Simulation summary

ωB97M-V//ωB97X-D3(BJ) predicts that gaseous Sn(SH)4 (name: tetrakis(sulfanyl)tin) has a S 3p character of the vertically ionized orbital of 99 % and an RMS radius of the orbital vacated by vertical ionization of 2.1 Å.
ωB97M-V//ωB97X-D3(BJ) gives gaseous RhS2 (name: rhodium disulfide) (remark: a ground state's spin is unsure; a species has a lower, rearranged form; spin-contaminated; lacks the spin-orbit correction) a S 3p character of the vertically ionized orbital of 74 %, a Rh 4d character of the vertically ionized orbital of 22 % and an RMS radius of the orbital vacated by vertical ionization of 1.6 Å.